DFT results

Compound & Symmetry & Case & Theory & Remark & Result \\
\hline
TiN(111) with a full monolayer of O at the next-layer N lattice sites and 1/3 ML H bonded to O & - & H2 adsorbed, in-plane cell area 0.93 nm² & transition-state theory on rev-vdW-DF2//r²SCAN+rVV10 & not checked against measurements & log10(k$_{des}$/s⁻¹) for molecular desorption at 150 °C 12.8; log10(k$_{des}$/s⁻¹) for molecular desorption at 250 °C 12.8; log10(k$_{des}$/s⁻¹) for molecular desorption at 350 °C 12.8; log10(k$_{des}$/s⁻¹) for molecular desorption at 450 °C 12.7 \\
amorphous SiO$_2$ with 4.1 OH/nm² & - & reaction O-[C5H15N2Si]* + MoCl5 → O-MoCl4* + [C5H15N2Si]Cl at a full inhibitor layer of tris(dimethylamino)(methyl)silane (bound by SiMe(NMe2)3 + H* → SiC5H15N2* + C2H7N; 1.4 per nm²), lateral cell area 1.45 nm², under 10 Pa of gas & transition-state theory on optB88-vdW//r²SCAN+rVV10 & not checked against measurements; one patch of a glass that a learned potential made; the adsorbed precursor is ionized, so this holds only at about one per cell; the slab has a lower form; with estimated vibrations & log10[k(400 °C)/s⁻¹] for the adsorbed precursor state reacting -2.7 \\
Mo(110)-(2×1)-O (0.5 ML, threefold hollow sites) & - & reaction Hf(NMe2)4 → C8H23HfN4* + H* (by C-H scission, with the H going to the surface's O; Hf(NMe2)4 = tetrakis(dimethylamido)hafnium), lateral cell area 1.12 nm², under 10 Pa of gas & transition-state theory on r²SCAN+rVV10 & this method missed its lab check on sticking probabilities; crowded by its periodic images; other bonds change too; the adsorbed molecule has a nearly broken bond; with estimated vibrations & log10 of the attempt frequency for reaction from the adsorbed state in s⁻¹ at 250 °C 12.6; log10[k(250 °C)/s⁻¹] for the adsorbed precursor state reacting -0.7 \\
aluminum-doped tetragonal ZrO$_2$ (space group P42/nmc) with Al on 6.25% of its cation sites and compensating vacancies on 1.56% of its O sites & - & lattice-matched to the polar phase's (111) plane under -2% biaxial strain, own minimum-energy orientation, cation disorder from a single Zr$_{30}$Al$_2$O$_{63}$ SQS & r²SCAN+rVV10 & - & mean atomic charge of Al from Bader analysis 2.59 e; mean atomic charge of Zr from Bader analysis 2.69 e; mean atomic charge of O from Bader analysis -1.36 e \\
perovskite SrTiO$_3$ with 1 Ti replaced by In and 1 O by F in a supercell of 8 formula units & - & lowest-energy configuration found, zero stress, space group P1, pseudocubic axes with a ≤ b ≤ c & DFT-LDA & not checked against measurements; omits the quantum motion that keeps real SrTiO3 non-polar; includes local shifts around the defects & mean Ti polar displacement ⟨u$_a$⟩ 0.045 Å; b component of the average Ti polar displacement 0.032 Å; site-averaged Ti polar displacement δ$_c$ 0.041 Å \\
hydrogenated amorphous silicon carbonitride (a-SiCN:H, 21 at.% H, Si$_{46}$N$_{32}$C$_{26}$H$_{28}$ cell) & - & one Ar atom, deepest energy well in a single cell, centered 2.35 Å from the closest atom of the undisturbed matrix, with a closest contact of 2.39 Å between Ar and H & r²SCAN on r²SCAN+rVV10 geometries & not checked against measurements; the glass is a bond-switching model & binding energy of the dissolved species in the host (free gas as zero, negative if bound) -0.01 eV \\
*CH$_2$CHCHCO → *CHCHCHCO + *H over Rh(111) & - & - & harmonic transition-state theory on r²SCAN+rVV10//rev-vdW-DF2 & the same calculation in rev-vdW-DF2 missed its lab check on barriers; the slab's lower magnetic state isn't used & log10 of the forward rate coefficient in s⁻¹ at 200 °C 8.6; log10 of the forward rate coefficient in s⁻¹ at 300 °C 9.4; log10 of the forward rate coefficient in s⁻¹ at 400 °C 9.9; base-10 logarithm of the per-site reverse rate constant in s⁻¹ at 300 °C and unit coverages 7.6; log₁₀ of the surface reaction probability per collision from the gas phase at 300 °C 0.0 \\
amorphous Al$_2$O$_3$ with 7.2 OH groups/nm² & - & C atom (in CHO2; bonded to H and 2 O) of reacted HCOOH (split into CHO2 (on Al) and H (on O)), surface coverage 0.90 nm⁻² & r²SCAN on r²SCAN+rVV10 geometries & one small patch, and a learned potential made the glass; the surface is metastable, as it has a lower form; other products may be lower; less sure, as electrons probably drifted into a level that the hole pulls down & C Bader charge (core-hole state, incl. hole charge) 0.55 e; increase in the adsorbate's Bader electron population with the core hole (an overestimate of the charge transfer) 0.25 \\
amorphous HfO$_2$ with 6.7 OH/nm² & - & reaction O-H* + Hf(MeCp)2Me2 → O-Hf(MeCp)Me2* + MeCpH (Hf(MeCp)2Me2 = dimethylbis(methylcyclopentadienyl)hafnium), in-plane cell area 1.19 nm² & ωB97M-V//r²SCAN+rVV10 & not checked against measurements; one patch of a glass that a learned potential made & ΔE$_{rxn}$ (separated reactants → adsorbed products) -1.16 eV; energy of the separated products relative to the separated reactants -0.35 eV; energy of desorption of the volatile product 0.81 eV \\
adsorbate-free Si(001)-(2×1) strained biaxially by +1.5% in the surface plane & - & reaction Ge (adatom) + Si (top layer) → Ge (top layer) + Si (adatom) (incorporation of an adatom), in-plane supercell area 2.44 nm² & r²SCAN+rVV10 & - & mean adatom–host bond distance for germanium 2.48 Å; mean Ge-host bond distance (Ge in the surface layer) 2.47 Å \\
ZrO2 & P42/nmc & interstitial W & r²SCAN with HSE06 band edges & a lower state may be missing & zero-phonon line energy E$_{ZPL}$ for capture of an electron by the defect with charge +3 2.85 eV; Franck–Condon shift for electron capture at charge +3 0.72 eV; mean energy of the phonons coupled to electron capture by a center of charge +3 60 meV; Huang–Rhys factor (lower bound) for electron capture in the +3 charge state 12.0; classical activation energy for non-radiative electron capture by a centre of charge +3 1.58 eV; luminescence band width at 300 K for capture of an electron by the defect with charge +3 0.54 eV \\
4H-SiC & No. 186 & Ca$_{Si}$ defect, at a cubic (k) Si lattice site, total spin moment 1 μB in the -1 charge state and 0 μB in the -2 charge state & HISS & such values missed their lab check & vertical transition energy for radiative electron capture, initial charge state -1 1.29 eV; Franck-Condon photoionization energy for electron release from charge -2 2.32 eV; vertical emission energy for radiative capture of a hole by the defect in charge state -2 1.36 eV; vertical photoionisation energy for hole release from charge state -1 2.39 eV \\
low-density amorphous InGaZnO$_4$ (5.53 g/cm³) & - & In atom (bonded to 6 O at 2.08 to 2.50 Å), non-defective cell, melt-quench realization 6 & r²SCAN with semicore states & such values missed their lab check, which had only other elements; a learned potential made the glass & ¹¹⁵In quadrupolar coupling constant C_Q 150 MHz \\
adsorbate-free Si(001)-(2×1) strained biaxially by −3.0% in the surface plane & - & reaction Sb (second layer) + Si (top layer) → Sb (top layer) + Si (second layer) (direct exchange between the top two layers; the two bonded atoms swap places directly, with no adatom or vacancy to help), in-plane supercell area 2.22 nm² & RPBE//r²SCAN+rVV10 & not checked against measurements & activation energy E$_a$ 0.39 eV; reverse barrier 1.65 eV; overall reaction barrier, maximum energy rise from any state to a subsequent state 0.43 eV \\
the gas-phase dissociation TMDSO⁺ → CH3SiH(O)CH3⁺ (rearranged) + SiHMe2 & - & parent molecule: 1,1,3,3-tetramethyldisiloxane & ωB97M-V//ωB97X-D3(BJ) & not checked against measurements & energy of dissociation at 0 K 1.48 eV \\
InP (F-43m) with S on 3.7% of the P sites (7.3×10²⁰ cm⁻³) & - & periodic array of neutral dopants, at the undoped r2SCAN+rVV10 lattice, no spin-orbit coupling & LAK on r²SCAN geometries & not checked against measurements; the Fermi level is uncertain; the sampled k-points may miss some valleys & E$_F$ − E$_C$ 0.930 eV \\
amorphous In-Ga-Zn-O (In:Ga:Zn = 5:1:6) & - & O atom (bonded to 1 In and 3 Zn; 3.02 Å from the defect) at an O vacancy (charge 0; the missing O was bonded to 1 In, 1 Ga and 2 Zn; nearest metals Ga at 1.5 Å, In at 2.0 Å, Zn at 2.1 Å, Zn at 2.8 Å and Zn at 2.9 Å) & r2SCAN meta-GGA & such values missed their lab check; a learned potential made the glass & nuclear quadrupole coupling constant C_Q of ¹⁷O 1.42 MHz; electric field gradient asymmetry parameter 0.82 \\
MoOF + O channel of gas-phase MoO$_2$F dissociation & - & - & r²SCAN-D4//ωB97X-D3(BJ) & not checked against measurements & bond dissociation energy D_0 6.49 eV \\
gas-phase dissociation ZrCl(NMe2)2 → ZrCl(NMe2) + NMe2 & - & - & r²SCAN-D4//ωB97X-D3(BJ) & not checked against measurements; a ground state's spin is unsure & bond dissociation energy D_0 3.82 eV \\
Σ3 (112)[1-10] symmetric tilt grain boundary of CsCl-structured NiAl with substitutional Si on Al sites & - & boundary loaded with 4.98 solute atoms per nm² & LAK + Landauer transport & the same calculation in r2SCAN missed its lab check on pure metals' clean boundaries; may not be converged & excess specific resistance relative to the clean boundary 0.097 fΩ m²; RA product 0.403 fΩ m²; 1 − T̄ (T̄ = mean electron transmission probability) 29.6 %; Landauer conductance divided by cross-sectional area 0.7354 ×10¹⁵ S/m² \\
Ru(0001) with no preadsorbed species & - & band of the wag of NH2 bonded to N and Ru (one mode per cell) at the reacting site after the step N2H4 → NHNH2* + H* (N2H4 dissociates at a bond to H), 1.0 nm² per periodic cell & rev-vdW-DF2 & such values missed their lab check in r2SCAN+rVV10; the product may have lower forms & harm. freq. 1030 cm^-1 \\
wurtzite GaN with 8.33% Y on the cation sublattice & - & film orientation (0001), -2% biaxial strain, single quasi-random Ga$_{44}$Y$_4$N$_{48}$ supercell, mono-domain & DFT (PBEsol) & the same calculation in r2SCAN+rVV10 missed its lab check & piezoelectric strain coefficient d$_{33}$,f of a clamped thin film, normal to the film plane 2.10 pm/V \\
*CH$_3$CH$_2$NHCH$_3$ → *CH$_3$CHNHCH$_3$ + *H over Ir(111) & - & - & harmonic transition-state theory on optB88-vdW//rev-vdW-DF2 & the same calculation in rev-vdW-DF2 missed its lab check on barriers & log10 of the forward rate coefficient in s⁻¹ at 200 °C 5.4; log10 of the forward rate coefficient in s⁻¹ at 300 °C 6.7; log10 of the forward rate coefficient in s⁻¹ at 400 °C 7.6; base-10 logarithm of the per-site reverse rate constant in s⁻¹ at 300 °C and unit coverages 3.6; log₁₀ of the surface reaction probability per collision from the gas phase at 300 °C 0.0 \\
polar o-ZrO$_2$ with 9.38% of the cations replaced by Pb and 4.69% of the O sites left vacant as compensation & - & cell and ions relaxed to zero stress, single Zr$_{29}$Pb$_3$O$_{61}$ SQS cell, single-domain state, 1 along the long axis, 3 along P measured from the fluorite phase & HSE06 hybrid DFT & not checked against measurements & elastic stiffness C$_{44}$ 73 GPa; elastic stiffness C$_{55}$ 51 GPa; elastic stiffness C$_{66}$ 80 GPa \\